Calculated properties

Q: What does PBE give for the (001) surface of PdAs2 [Pa-3] (11.9 Å film)?
A: The WF is 4.70 eV.

Task: estimate the SevenNet-l3i5 (machine-learned potential) result for CdHgSeTe [P3m1, No. 156].
Answer: atomic volume 33.6 A^3/atom

Task: estimate the PET-MAD-S 1.6 (machine-learned potential) result for Cs$_2$TlInF$_6$ [Fm$\bar{3}$m, No. 225].
Answer: atomic volume 21.0 A^3/atom

Q: What does PBEsol give for CoAg [P4/mmm, No. 123]?
A: The atomic volume is 13.7 A^3/atom.

Task: estimate the LAK result for MgCdS$_2$(11$\bar{2}$0) [R$\bar{3}$m, No. 166] (thickness t = 15.2 Å).
Answer: calculated min. direct gap 1.477 eV

Q: What does MACE-MPA-0 (machine-learned potential) give for Si substituting for As in Ca4BiAs [I4mm] (1 in 5)?
A: The substitution energy E$_{sub}$ is 1.44 eV.

Task: estimate the r2SCAN result for AlInGa2As4 [#6].
Answer: formation energy -0.46 eV per atom

Q: What does PET-OMat-S (machine-learned potential) give for a sheet of Ga3SeS2?
A: The mixing energy relative to isostructural GaSe and GaS sheets is 3.661 meV atom⁻¹.

Q: What does PBE give for ZrTi$_2$N$_3$(010) [Immm, No. 71] (thickness t = 6.6 Å)?
A: The average distance from each atom to its closest neighbor is 2.106 Å, the distance between the top and bottom atomic planes of the slab is 4.530 Å and the minimum interatomic distance is 2.025 Å.

Task: estimate the PBEsol result for Al substituting for Sn in SnSiO4 [C2221] (1 in 4).
Answer: lattice parameter along the a axis 7.397 Å, cell parameter along the b axis 7.333 Å, cell parameter along the c axis 7.345 Å, mean dopant-site bond length (CN = 4) 1.749 Å and volumetric strain based on volume per atom 2.178 %

Q: What does PBEsol give for MgZrTiO$_5$ [Amm2, No. 38]?
A: The arithmetic mean of the Voigt and Reuss shear moduli is 64.63 GPa, the Young's modulus E in the Hill approximation is 170.7 GPa and the Poisson's ratio (Hill) is 0.321.

Q: What does HSE03 give for a F-for-O substitution (site 2 of 4) in PbCaTi$_2$O$_6$ [Pmm2, No. 25] (16.7% F doping) (remark: doubtful)?
A: The total spin magnetic moment of the cell is 0.412 μ_B and the maximum local spin moment is 0.392 μ_B.

Task: estimate the PBE+D3(BJ) result for As$_2$Se$_3$ [C2/m, No. 12].
Answer: mean interlayer distance 6.567 Å

Task: estimate the PBEsol result for LiCuS [P4$_2$/mmc, No. 131].
Answer: lattice parameter along the a axis 3.940 Å, cell parameter along the c axis 5.373 Å, D$_{calc}$ 4.083 g/cm³, average distance from each atom to its closest neighbor 2.384 Å and average distance from Cu to its 10 nearest neighbors 2.605 Å

Q: What does LDA give for SrTiNi$_2$Sb$_2$(11$\bar{2}$0) [R3m, No. 160] (thickness t = 4.3 Å)?
A: The CBM depth below vacuum is 3.15 eV.

Task: estimate the PET-OMAD-S (machine-learned potential) result for TiSnAs$_2$Te$_2$ [Imm2, No. 44].
Answer: lowest optical phonon frequency at Γ (imaginary shown as negative) 58.02 1/cm